At the r2SCAN+rVV10 level, a surface O atom (bonded to Si, and to C of the adsorbate; 1.3 Å below the adsorbate-free surface's top heavy atom) beside reacted CO (turned into C2H3O (with CH3 from the slab, on O)) on OCH3-terminated α-cristobalite SiO2(101) (4.9 OCH3/nm²) (coverage 0.61 per nm²) (remark: other products may be lower) shows an internuclear distance of the oxygen-silicon bond of 1.64 Å and an O–C(ads) bond length of 1.36 Å. According to r2SCAN+rVV10, a surface O atom (bonded to Si; accepting an H bond from N; 0.1 Å above the adsorbate-free surface's top heavy atom) beside reacted Sn(NMe2)4 (turned into C8H26N4Sn (with H2 from the slab, on Ge)) on dimer-reconstructed Si0.5Ge0.5(100) bearing OH on Si and H on Ge in all dimers, in an alternating left-right pattern along the row (coverage 0.82 per nm²) (remark: one random arrangement of the alloy; other products may be lower) has an internuclear distance of the oxygen-silicon bond of 1.57 Å and a H···A hydrogen-bond length (accepted from N) of 1.60 Å.